Calculated properties

Task: estimate the HSE06 result for AlAg [P-3m1] (2 + 2 superlattice).
Answer: bulk modulus 86 GPa

Q: What does WC give for La2CoPdGe4Si2 [P4mm] (1 + 1 superlattice)?
A: The density of states within about 0.4 eV of the Fermi level is 0.352 states/eV per atom.

Q: What does PET-MAD-S 1.6 (machine-learned potential) give for tetragonal MgAgHf2Zr2Pd2 [P4mm] (2/2 SL)?
A: The energy of formation is -0.38 eV per atom.

Q: What does PET-MAD-S 1.6 (machine-learned potential) give for Y3GaN [Pm-3m]?
A: The longitudinal speed of sound in a polycrystal is 5.827 km/s, the transverse speed of sound in a polycrystal is 3.538 km/s and the elastic Debye temperature is 418.8 K.

Q: What does HSE06 give for orthorhombic BaLiAs [Cmcm]?
A: The calculated band gap is 1.08 eV.

Q: What does PBEsol give for chalcopyrite ZnSnP2?
A: The mean electron mass is 0.07 electron masses.

Q: What does r2SCAN+D3(BJ) give for hexagonal WNbSe2S2 [P-6m2] (2/2 SL)?
A: The energy of formation is -0.95 eV per atom.

Q: What does PBEsol give for Mo3Mg [Pm-3n]?
A: The energy of formation is 0.27 eV per atom.

Q: What does HSE06 give for tetragonal SrFeCoP2 [I-4m2]?
A: The calculated band gap is 0.00 eV.

Q: What does RPA@r2SCAN give for orthorhombic ordered Ba0.5Ca0.5O2 [Cmmm] (1/1 SL)?
A: The energy of formation is -2.02 eV per atom.

Q: What does PBEsol+DMFT give for tetragonal MoRh2Ga [I4/mmm]?
A: The calculated band gap is 0.00 eV.

Q: What does MACE-MPA-0+D3(BJ) (machine-learned potential) give for monoclinic YLuNb2O8 [C2] (1/1 SL)?
A: The energy of formation is -3.33 eV per atom.

Task: estimate the HSE06 result for monoclinic ordered GaP0.5Sb0.5 [C2/m].
Answer: calculated band gap 0.00 eV

Q: What does HSE06 give for hcp In [P63/mmc]?
A: The calculated band gap is 0.00 eV.
Experiment gives In (I4/mmm) a band gap of 0 eV (a metal, no gap).

Task: estimate the PBEsol result for Ti2SeS [P-6m2] (4 + 4 superlattice).
Answer: volume 15.4 Å³ per atom

Task: estimate the PBEsol result for orthorhombic LaCuAuGaGe [Imm2] (1/1 SL).
Answer: calculated band gap 0.00 eV

Task: estimate the PBEsol result for HfZrCu2Ga2 [P-3m1] (1 + 1 superlattice).
Answer: energy of formation -0.45 eV per atom

Task: estimate the PBEsol result for monoclinic Mn3Fe3Co2 [P2_1/m] (2/2 SL).
Answer: mean distance from Mn to its 12 nearest neighbours 2.418 Å and mean distance from Fe to its 12 nearest neighbours 2.413 Å

Task: estimate the LDA result for A15 Cr3Si.
Answer: density of states within about 0.4 eV of the Fermi level 0.687 states/eV per atom

Task: estimate the GW (G0W0 from PBE) result for rhombohedral ordered Na0.5Li0.5TaO3 [R3] (1/1 SL).
Answer: calculated band gap 5.03 eV

Task: estimate the PBEsol result for Sc2MnFeCoAl [P2/m] (2 + 2 superlattice).
Answer: net moment 0.43 μB per atom

Q: What does HISS give for orthorhombic TiTa [Pmmn]?
A: The calculated band gap is 0.00 eV.

Task: estimate the r2SCAN result for Fe2CoPt [P-6m2].
Answer: volume 13.0 Å³ per atom

Task: estimate the r2SCAN result for hexagonal Ti6AlSn [P-6m2] (1/1 SL).
Answer: density of states within about 0.4 eV of the Fermi level 0.971 states/eV per atom

Task: estimate the r2SCAN result for cubic MgVIrZn [F-43m].
Answer: energy of formation -0.32 eV per atom

Task: estimate the PBEsol result for tetragonal FePd2Cu [P4/mmm].
Answer: energy of formation -0.08 eV per atom

Q: What does PET-OMat-S (machine-learned potential) give for orthorhombic VNi3 [Pmmn]?
A: The shear modulus (Hill average) is 89.01 GPa, the Young's modulus (Hill average) is 233.1 GPa, the highest zone-centre vibration of the computed cell is 285.4 cm⁻¹, the Poisson's ratio (Hill average) is 0.309, the longitudinal speed of sound in a polycrystal is 6.180 km/s and the transverse speed of sound in a polycrystal is 3.246 km/s.

Q: What does vdW-DF-C09 give for orthorhombic IrRhGe2 [Pmc2_1] (1/1 SL)?
A: The density of states within about 0.4 eV of the Fermi level is 0.492 states/eV per atom.

Task: estimate the PBEsol result for tetragonal V2Ru4ZnSi [P4/mmm] (1/1 SL).
Answer: volume 12.8 Å³ per atom

Q: What does HSE06+D3 give for a sheet of Po2Bi2S (bilayer, parallel stacking, Po over Po)?
A: The lattice constant a is 4.283 Å, the mean distance to the nearest neighbour is 3.038 Å, the height between the outermost atoms is 18.13 Å and the spacing of the two layers' centres is 11.02 Å.

Q: What does PBEsol give for orthorhombic Sr2CdSi [Amm2]?
A: The volume is 30.7 Å³ per atom.

Task: estimate the r2SCAN result for orthorhombic ordered Co2PtAl1.5Ga1.5 [Pmmm] (2/2 SL).
Answer: energy of formation -0.50 eV per atom